DFT results

Compound & Symmetry & Case & Method & Remark & Result \\
\hline
Al4Fe8U & C2/m, No. 12 & neutral Al-on-Fe antisite defect (site 1 of 2), 26 atoms/cell & r²SCAN & doubtful & density of states within about 0.4 eV of the Fermi level 0.667 states/eV per atom; spin polarisation near the Fermi level -34.22 %; net spin moment of the cell 26.38 μB; largest spin moment on one atom 2.619 μB \\
tetragonal BaCu$_{2}$O$_{2}$ & I4$_{1}$/amd & - & PBEsol+D3(BJ) & - & formation energy -1.4 eV per atom \\
orthorhombic RuC$_{2}$ & Pmmn & - & r²SCAN & - & density of states within about 0.4 eV of the Fermi level 0.559 states/eV per atom \\
rhombohedral Sc$_{2}$Rh$_{4}$ZnSn & R$\bar{3}$m & - & r²SCAN+rVV10 & - & density of states within about 0.2 eV of the Fermi level 0.168 states/eV per atom \\
TaRh6Pt5 & Cmmm & Ag substituting for Pt (site 2 of 3), 1 in 15 & PBEsol & - & substitution energy 1.3 eV \\
monoclinic gold (Au) & C2/m & (100) surface, 8.9 Å slab & LDA & - & density of states within about 0.4 eV of the Fermi level 0.286 states/eV per atom \\
monoclinic Mg$_{2}$Sn$_{2}$P$_{3}$As & C2 & substitutional selenium impurity at the phosphorus site (site 1 of 2), substituted fraction x = 1/12 & HSE06 & - & computed widest gap near the Fermi level 1.384 eV; computed gap between filled and empty levels 0.000 eV \\
tetragonal Hf$_{3}$Fe$_{2}$Ni & P4/mmm & substitutional platinum impurity at the nickel site, substituted fraction x = 1/4 & OFR2 & doubtful: it includes the strain energy of another functional's geometry & substitution energy -1.1 eV \\
tetragonal TaPtNiCu & I$\bar{4}$m2 & - & PBEsol & - & formation energy -0.4 eV per atom \\
hexagonal Mo$_{5}$Ge$_{3}$C & P6$_{3}$/mcm & substitutional lead impurity at the molybdenum site (8-fold site), substituted fraction x = 1/20 & r²SCAN & - & density of states within about 0.4 eV of the Fermi level 0.688 states/eV per atom \\
tetragonal Ba$_{2}$Cu$_{3}$Se$_{2}$O$_{2}$ & I4/mmm & - & PBEsol & - & computed band gap 0.0 eV \\
rhombohedral ScVO$_{3}$ & R3c & - & r²SCAN & - & density of states within about 0.4 eV of the Fermi level 0.257 states/eV per atom; spin polarisation near the Fermi level 100 %; largest spin moment on one atom 1.836 μB; energy of mixing from V2O3 and Sc2O3 in the R-3c structure 17.52 meV/atom \\
monoclinic SnGe$_{9}$ & Cm & substitutional phosphorus impurity at the germanium site (site 4 of 5), substituted fraction x = 1/27 & r²SCAN & - & substitution energy 0.7 eV \\
tetragonal Zr$_{2}$PdNi$_{3}$In$_{2}$ & P$\bar{4}$m2 & substitutional titanium impurity at the zirconium site, substituted fraction x = 1/8 & N12 & - & density of states within about 0.4 eV of the Fermi level 0.716 states/eV per atom \\
monoclinic RuRhNi$_{3}$ & Cm & - & PET-OMat-S (machine-learned potential) & - & bulk modulus 224 GPa \\
Cu3Au-type PtNi$_{3}$ & - & substitutional rhenium impurity at the platinum site, substituted fraction x = 1/8 & PBEsol & - & density of states within about 0.4 eV of the Fermi level 1.613 states/eV per atom; spin polarisation near the Fermi level -26.99 %; net spin moment of the cell 10.47 μB; largest spin moment on one atom 0.474 μB \\